Simulation summary

Crystal & Space group & Case & Theory & Result \\
\hline
NaTiWCo2As3 & P3m1 & - & DFT (r2SCAN) & formation energy -0.5 eV/atom \\
Ag$_2$MgSiSe$_4$ & #121 & - & r2SCAN+rVV10 & bulk elastic modulus 57 GPa \\
CrFe$_3$Si$_4$ & #4 & - & r2SCAN+DMFT at 600 K with a fixed double counting & change in resistivity ρ on lowering the assumed scattering rate from Γ to Γ/10 33 %; κ$_e$(600 K) from paramagnetic DMFT 5.2 W m-1 K-1 \\
HgZn$_2$S$_3$ & #43 & - & phonons at Γ and the response to a field (r2SCAN) & DC dielectric constant specified in the AMSET settings 11.7; effective phonon energy for polar optical scattering 28 meV \\
AcZrNbO$_6$ & #14 & - & PBE0 & magnetization M 0.0 μ_B/atom \\
CaMgPd$_2$Cu$_4$Au$_2$Bi$_2$ & #8 & - & DFT (r2SCAN) & magnetization M 0.0 μ_B/atom \\
Rb$_2$Ag$_5$Au$_5$ & #47 & - & DFT (r2SCAN) & formation energy -0.1 eV/atom \\
Sc$_2$ReAl & #225 & - & DFT (r2SCAN) & formation energy -0.3 eV/atom \\
Cs$_2$Ba$_2$Mg$_7$Ga$_4$F$_{24}$ & #227 & - & DFT (r2SCAN) & ρ 4.38 g/cc; ΔE vs. competing phases 136 meV/atom; cohesion energy 4.58 eV/atom \\
Zn$_8$Bi$_3$Sb$_{13}$ & #1 & temperature: 600, bands: hse06, carriers: electrons, doping: 19 & strained cells' stresses (r2SCAN+rVV10) & longitudinal elastic modulus (AMSET input) 75 GPa \\
NiAl9 & P4/mmm & (103) surface, no spin & DFT (r2SCAN) & surface energy 1.1 J m-2 \\
K$_2$BaPdV$_2$O$_8$ & #2 & - & r2SCAN+rVV10 & ρ 4.23 g/cc; ΔE vs. competing phases 19 meV/atom; cohesion energy 5.37 eV/atom \\